DFT results

Q: What does B3LYP-D4/C-PCM give for the transition state for hydrolysis of the Zn-Se bond of the Zn(OH)(H₂O)₂-SeH cluster model of ZnSe in water (3 further explicit waters, in pure water, hydrolysis; at this point: Zn-Se breaks)?
A: The Zn-Se bond distance (bond to the leaving group) is 3.366 Å and the absolute value of the imaginary frequency is 56 cm^-1.